DFT results

compound, space group, system, theory, remark, result, experiment
antiperovskite Ca3SbN, -, "+2% uniaxial strain along [110], other dimensions held", PBE, without LO-TO splitting, highest phonon wavenumber at q = 0 (without LO–TO splitting) 321 1/cm, -
niobium dioxide, -, "freestanding sheet, -0.5% biaxial strain in its plane", PET-OMAD-S (machine-learned potential), -, ΔE vs. the undeformed cell 1.013 meV/atom; avg. in-plane σ2D (tension > 0) -1.314 N/m, -
Co2Cu, "I4/mmm, No. 139", -, r²SCAN, -, DOS near EF (about ±0.2 eV) 0.749 states/eV per atom; mean carrier speed at the Fermi energy 4.237 10⁵ m/s; spin polarisation of the electronic states near the Fermi level -62.52 %; maximum site-projected spin moment 1.822 μ_B, -
ordered In0.4Ga0.6Sb, "I-4m2, No. 119", +2.4% biaxial strain in the (001) plane, PBEsol, doubtful, ΔE vs. the undeformed cell 6.561 meV/atom, -
TmNi2B2C, I4/mmm, +4.5% shear strain between [001] and [100], PBE, -, ⟨dNN⟩ 1.850 angstrom; minimum first-shell distance around Ni 2.072 angstrom; d_max from Ni to its first coordination shell 2.100 angstrom, -
Ti4Mo4C5, "Cm, No. 8", -1% biaxial strain in the (010) plane, PBE, -, DOS near EF (about ±0.4 eV) 0.521 states/eV per atom; ΔE vs. the undeformed cell 3.435 meV/atom; average in-plane stress (tensile positive) -4.562 GPa, -
Ga3Se2S, Cm, -, r2SCAN+rVV10, doubtful: it includes the strain energy of another functional's geometry, ΔEf -0.7 eV/atom, -
1T-SnSe2, P-3m1, -, GW (G₀W₀@LDA), -, theoretical lowest direct bandgap 1.206 eV, "smallest direct gap 1.62 eV (CdI2 type (C6), direct transition, optical absorption)"
Ti3MoIrCu5, "Amm2, No. 38", at 8 GPa, LDA, -, DOS near EF (about ±0.2 eV) 0.729 states/eV per atom, -
21R-silicon carbide, "R3m, No. 160", +2.25% shear strain between [11-20] and [1-100], PBEsol, -, hole eff. mass (directional harmonic avg.) 0.687 m_e; ΔE vs. the undeformed cell 3.100 meV/atom; stress in shear 4.266 GPa, "unstrained SiC (6H, P63mc): hole mass 1 m_e"
BaCdSbF, "P4/nmm, No. 129", -, PBE+rVV10L, doubtful: the gap is so narrow that the bands may be inverted, hole eff. mass (directional harmonic avg.) 0.310 m_e, -
Ta2TiSi6, "C222, No. 21", -, MACE-MPA-0 (machine-learned potential), -, average volume per atom 14 Å³ per atom, -
FePtPdNi, "Pmmm, No. 47", -, PBEsol, doubtful, DOS near EF (about ±0.2 eV) 0.821 states/eV per atom, -
copper(II) selenide, "P63/mmc, No. 194", started as NiAs type, PBE, -, DOS near EF (about ±0.2 eV) 0.643 states/eV per atom; mean carrier speed at the Fermi energy 5.367 10⁵ m/s; total-energy difference E − E_P63/mmc 70.60 meV/atom, -
alpha-tin, "Fd-3m, No. 227", -, PBE, -, DOS near EF (about ±0.2 eV) 0.086 states/eV per atom; GH 20.27 GPa; VRH-averaged elastic modulus E 51.13 GPa; C11 54.85 GPa; C12 26.18 GPa; C44 25.56 GPa, "C11 69 GPa (gray tin, 300 K), C12 29.3 GPa (semiconducting form), C44 36.2 GPa (gray tin); Sn (I41/amd): shear modulus 18.4 GPa (cast); Sn (β, I41/amd): Young's modulus 50 GPa"
zirconium diselenide, "P-3m1, No. 164", -, optB88-vdW, -, average volume per atom 26 Å³ per atom, -
BiAuH2F2, R3m, -, SevenNet-0+D3(BJ) (machine-learned potential), -, average volume per atom 17 Å³ per atom, -
cubic CsMnF3, Pm-3m, -, r²SCAN, not the ground state, net spin moment 1.0 μB/atom, -
NaGa4, "I4/mmm, No. 139", -1.2% biaxial strain in the (001) plane, MACE-MPA-0 (machine-learned potential), -, ΔE vs. the undeformed cell 0.917 meV/atom; average in-plane stress (tensile positive) -0.589 GPa, -
K2Mg3Ga3, "R3m, No. 160", -, PW91, -, theoretical bandgap 0.0 eV, -
Ruddlesden-Popper barium orthoplumbate, -, at 20 GPa, r²SCAN, -, theoretical lowest direct bandgap 2.765 eV, -
H3Cu2O3Br, R-3m, -, r²SCAN, -, ΔEf -0.8 eV/atom, "CuBr2(Cu(OH)2)3 (phase not stated): formation enthalpy -378.1 kcal/mol, or -0.9109 eV/atom (single crystal, 298 K)"
CuPbAlAs2, "Pmmm, No. 47", -, SevenNet-l3i5 (machine-learned potential), -, ΔEf 0.2 eV/atom, -
SbIn3O6, "R3, No. 146", -, PBEsol, -, cell parameter a 5.628 angstrom; lattice parameter c 14.57 angstrom; crystallographic density Dx 7.008 g/cm³; ⟨dNN⟩ 2.157 angstrom, -